[r²SCAN+rVV10] trigonal AlSi2C2N (P3m1), temperature: 300, grain: 20: lattice thermal conductivity along c at 300 K by the Boltzmann equation in r2SCAN = 181.40 W/(m K)